Calculations on a Be substitutional on Ga (BeGa) in GaN (gallium nitride) (direction-averaged, q = -1, n$_{def}$ = 1e20 cm⁻³, carrier-phonon scattering not included) with PBEsol (partly with r2SCAN force constants) + T-matrix and Boltzmann transport (remark: the same calculation in r2SCAN missed its lab check on dopants that give free carriers; the defect's scattering is probably a little low) yield a lattice thermal conductivity at 300 K with defect scattering from force-constant changes only of 170 W/(m K).
Calculations on the gas-phase dissociative ionization e⁻ + Hf(OMe)4 → Hf(OMe)3 + OCH3⁺ (rearranged) + 2 e⁻ with ωB97M-V//ωB97X-D3(BJ) (remark: not checked against measurements) yield a thermodynamic threshold energy at 0 K of 12.26 eV.
Calculations on Ca-substituted polar orthorhombic ZrO$_2$ with Ca on 3.12% of cation sites and 1.56% of the O sites vacant to compensate it ((111) thin film under -3% biaxial strain, one quasirandom Zr$_{31}$CaO$_{63}$ supercell) with r2SCAN+rVV10 yield a crystallographic density of 6.102 g/cm^3 and an effective frequency of the polar phonons of 307 cm⁻¹.
Calculations on a free-standing (101) slab of polar orthorhombic (Pca21) HfO$_2$ with 8 cation layers (polar direction c, strained -3% along both in-plane directions, compensating ions added per 34 Å² cell: 1 OH⁻ on the positive side, 1 H⁺ on the negative side) with PBEsol on r2SCAN+rVV10 geometries (remark: not checked against measurements) yield a surface energy (mean of both faces, relative to the equally strained crystal and free H2O at 0 K) of 1.1 J m⁻², an energy relative to the bulk monoclinic (P21/c) phase without strain and free H2O at 0 K of 440.6 meV per cation and a bulk energy change from the unstrained monoclinic (P21/c) phase to the parent crystal at the slab's strain of 140.3 meV per cation.
Calculations on interstitial nitrogen at the (221)[1$\bar{1}$0] Σ9 symmetric tilt grain boundary of CsCl-type RuAl (area per solute atom of 0.80 nm²) with r²SCAN (remark: not checked against measurements) yield a ΔE$_{seg}$ for the preferred segregation site, vs an interstitial site in bulk RuAl (<0 = bound) of -0.64 eV.
Calculations on the aqueous cleavage of the Ga-O bond of Ga(OH)F(H2O)-OGa(OH)2(H2O) (a cluster model of Ga2O3) by acid hydrolysis with H3O⁺ (3 further explicit waters, etchant at 1 mol/L, hydrolysis) with ωB97M-V/SMD//B3LYP-D4 (remark: this method missed its lab check; includes the metal's uptake of water; the metal may hold too few waters; forms with a further bridge, which can be much lower, were left out) yield a ΔG$_{RC}$ relative to isolated reactants (T = 25 °C) of -9.1 kJ/mol, a G(TS) − ΣG(isolated reactants) for Ga–O bond cleavage at 25 °C of 27.3 kJ/mol and a Gibbs energy ΔG of the post-reactive complex relative to the reactants at infinite separation (25 °C) of -0.2 kJ/mol.
Calculations on the gas-phase DI channel e⁻ + SnF$_3$I → 2e⁻ + SnF$_3$⁺ + I with B2GP-PLYP-D3(BJ)//ωB97X-D3(BJ) (remark: not checked against measurements) yield a thermodynamic threshold energy at 0 K of 12.68 eV.
Calculations on Ge on Si's site next to a vacancy of N in beta-Si3N4 [P63/m] (charge 0, spin 1/2, on the N site with 3 Si at a mean 1.73 Å, about Cs symmetry, nucleus: Ge with 3 N at 1.90 to 1.95 Å, part of the defect, 2.71 Å from the atom with the most spin) with PBEsol on HSE06 geometries (remark: the isotropic part lacks core polarization) yield an a$_{iso}$(⁷³Ge) of 45.1 MHz and a b(⁷³Ge) (hyperfine tensor with A∥ = a + 2b) of -5.21 MHz.